First-principles data

Calculations on the (10-3) surface plane of monoclinic Sc6Ni2N (space group P21/c) (spin polarization neglected) with r2SCAN meta-GGA yield an E_surf of 1.52 J/m^2.
With r2SCAN meta-GGA, we obtain for the (210) surface plane of Heusler PrAg2In (remark: perhaps lowered by a distortion) an E_surf of 1.07 J/m^2.
Calculations on the (110) surface plane of monoclinic Ba(O2)2 (space group C2/c) with r2SCAN meta-GGA yield an E_surf of 0.23 J/m^2.
Calculations on the (100) surface of Sr(SH)I (space group Pnma) with r2SCAN+rVV10 (remark: perhaps lowered by a distortion) yield an E_surf of 0.36 J/m^2.
With r2SCAN meta-GGA, we obtain for the (100) surface of GeAs4O12 (space group Pbcn) an E_surf of 0.53 J/m^2.
Calculations on the (010) surface plane of monoclinic Sb2S3 (space group P21/c) with r2SCAN+rVV10 yield an E_surf of 0.19 J/m^2.
With r2SCAN meta-GGA, we obtain for the (0001) surface plane of D019 MoIr3 an E_surf of 2.72 J/m^2.
With r2SCAN+rVV10, we obtain for the (101) surface plane of monoclinic ordered Ag2Te0.5Se2.5 (space group Pm) an E_surf of 0.38 J/m^2.
With DFT (PBEsol), we obtain for the (10-11) surface plane of rhombohedral Na2Sr2Ag15 (space group R-3m) an E_surf of 0.79 J/m^2.
With r2SCAN meta-GGA, we obtain for the (20-21) surface plane of hexagonal HfRuGa (space group P-62m) an E_surf of 1.96 J/m^2.
With r2SCAN meta-GGA, we obtain for the (1-10) surface plane of triclinic Bi6OsO12 (space group P-1) an E_surf of 0.27 J/m^2.
Calculations on the (10-12) surface plane of hexagonal CaHf3N4 (space group P63/mmc) with r2SCAN meta-GGA yield an E_surf of 1.81 J/m^2.